Calculated properties

Formula & Space group & System & Theory & Remark & Result \\
\hline
Fe5Ni3Pt2 & R-3m & - & PBE & - & DOS near EF (about ±0.2 eV) 1.322 states/eV per atom; spin polarization near the Fermi level -77.45 %; highest spin moment of any atom 2.947 μ_B \\
tetragonal KLaZr2O6 & #121 & - & HSE06@PBE & - & calculated electronic band gap 5.58 eV \\
orthorhombic ordered Mg0.25Zn0.75O & #25 & +0.8% uniaxial deformation along [100] & PBEsol & doubtful & hole effective mass mh* harmonically averaged over directions 0.602 m₀ \\
orthorhombic Ba2LaMn4O8 & #65 & - & PBE+U & - & average volume per atom 15.6 Å³/atom \\